Calculated properties

BeHgS2 (beryllium mercury sulfide) in P-4m2 by SCAN => computed VBM–CBM gap 1.46 eV
zinc-blende beryllium monosulfide in F-43m, under uniaxial strain of +3% in the [111] direction by r2SCAN0 => computed VBM–CBM gap 4.96 eV; vs observed: unstrained BeS (F-43m): band gap 5.5 eV
zinc-blende gallium monophosphide, +0.8% isotropic strain within the (001) plane by GW (G0W0 from PBE) => computed VBM–CBM gap 2.03 eV; vs observed: GaP (F-43m): band gap 2.2 eV (p-type)
α-germanium(II) telluride in R3m, +0.75% isotropic strain within the (0001) plane by PBE0@PBE => computed VBM–CBM gap 1.32 eV; vs observed: unstrained GeTe (R3m): optical gap 0.8 eV (crystalline, approximate absorption edge, probably Burstein-shifted above the true gap)